At the transition-state theory on ωB97M-V//r2SCAN+rVV10 level, the reaction O-H* + SiMe2Cl2 → O-SiMe2Cl* + HCl (SiMe2Cl2 = dichlorodimethylsilane) on amorphous SiO2 surface with an OH density of 4.1 nm⁻² (1.45 nm² surface unit cell, gas-phase pressure of 10 Pa) (remark: r2SCAN+rVV10 missed its lab check on sticking probabilities; one patch of a glass that a learned potential made; the reference surface relaxed to a lower form; the slab has a lower form) shows a decadic logarithm of the reverse reaction rate constant, k in s⁻¹, at 250 °C of 2.2 and a log10 of the reactive sticking coefficient at 250 °C of -8.2.
At the rev-vdW-DF2 level, the deposition of MoSi2(s) from MoBr4(g) and 4 SiH3N(CH3)2(g), releasing 4 CH3NCH2(g), 2 SiBr2(g) and 8 H2(g) (remark: this method missed its lab check, putting depositions too far uphill) shows an electronic reaction energy ΔEr of 4.51 eV, a reaction Gibbs energy at 200 °C with all gaseous species at partial pressures of 1 bar of -1.82 eV, a reaction Gibbs energy at 300 °C with all gaseous species at partial pressures of 1 bar of -2.92 eV and a reaction Gibbs energy at 400 °C with all gaseous species at partial pressures of 1 bar of -4.04 eV.